First-principles data

Task: estimate the r2SCAN meta-GGA result for B7CLu2Mn2 in Pmc2_1.
Answer: shear elastic modulus 196 GPa and Young's modulus 451 GPa

Task: estimate the r²SCAN+rVV10 result for AlCsTe2 in C2/c.
Answer: net magnetization 0.0 μB per atom

Task: estimate the r2SCAN meta-GGA result for Ag2Li4Mg2Na3SrTe8 in C2/m.
Answer: mass density 4.34 g/cc, energy above the convex hull of competing phases 28 meV atom⁻¹, crystal binding energy relative to isolated atoms 2.97 eV/atom and DOS at the Fermi level 0.37 per eV per atom

Q: What does r2SCAN meta-GGA give for the (112) face of Cu2Ge2Sr in I4/mmm?
A: The surface energy γ is 0.9 J m⁻².

Q: What does r2SCAN meta-GGA give for MnAsO4 (manganese(III) arsenate) in P2_1/c?
A: The computed band gap Eg is 1.2 eV.

Q: What does HSE06+D3 give for Mo5S10Se20W4 in C2?
A: The volume is 22 Å^3/atom.

Q: What does HSE06+D3 give for SrCu2SiS4 in I-42m?
A: The volume is 19 Å^3/atom.

Task: estimate the r²SCAN+U result for Ce8HfO20Pt2 in C2.
Answer: formation energy per atom -3.3 eV/atom

Q: What does r²SCAN+rVV10 give for the (201) face of Bi2OY2 in C2/m?
A: The electron work function is 4.2 eV.

Task: estimate the r2SCAN meta-GGA result for the (001) surface of Cu2CdSiS4 in I-42m (remark: may be polar).
Answer: surface energy γ 1.3 J m⁻²

Q: What does r2SCAN meta-GGA give for AlNb8Sb5 in I422?
A: The mass density is 8.10 g/cc, the energy above the convex hull of competing phases is 96 meV atom⁻¹, the crystal binding energy relative to isolated atoms is 5.13 eV/atom and the DOS at the Fermi level is 0.67 per eV per atom.

Q: What does r²SCAN+rVV10 give for the (010) surface of Cd3TeS2 in Fdd2?
A: The semilocal electron affinity χ = E_vac − EC is 4.76 eV and the semi-local DFT ionization potential (IP) is 5.94 eV.

Task: estimate the HSE06 hybrid DFT result for BeS2Zn in P4_12_12.
Answer: computed band gap Eg 4.6 eV

Q: What does r2SCAN meta-GGA give for Ta3B4 in Immm?
A: The bulk elastic modulus is 309 GPa.

Q: What does r²SCAN+rVV10 give for InNa2O8P2Rb in P-3?
A: The mass density is 3.99 g/cc, the energy above the convex hull of competing phases is -5 meV atom⁻¹ and the crystal binding energy relative to isolated atoms is 4.95 eV/atom.

Task: estimate the r²SCAN+rVV10 result for LiMgCdAlTe4 in I-4.
Answer: mass density 4.48 g/cc and crystal binding energy relative to isolated atoms 3.11 eV/atom

Task: estimate the r2SCAN meta-GGA result for C6In4Zr9 in R-3m.
Answer: net magnetization 0.0 μB per atom

Q: What does r2SCAN meta-GGA give for Si8Ta5 in I4/mcm?
A: The net magnetization is 0.0 μB per atom.

Q: What does r2SCAN meta-GGA give for Cu2S4ScY in P2_1/m?
A: The shear elastic modulus is 36 GPa and the Young's modulus is 95 GPa.

Task: estimate the r²SCAN+U result for BaLa2MnO5 in I4/mcm.
Answer: net magnetization 0.0 μB per atom

Task: estimate the r2SCAN meta-GGA result for Pd11Au2Hg2InSb2 in Cmmm.
Answer: formation energy per atom -0.3 eV/atom

Task: estimate the r2SCAN meta-GGA result for ScCu in Cmcm.
Answer: mass density 5.14 g/cc, crystal binding energy relative to isolated atoms 4.20 eV/atom and DOS at the Fermi level 0.812 per eV per atom

Q: What does r2SCAN meta-GGA give for Be2F6Mg in C2/c?
A: The formation energy per atom is -3.6 eV/atom.

Task: estimate the HSE06 hybrid DFT result for Ga4InSb5 in Imm2.
Answer: computed minimum direct band gap 0.53 eV, computed energy gap including spin-orbit interaction 0.31 eV, mass density 5.53 g/cc and energy above the convex hull of competing phases 8 meV atom⁻¹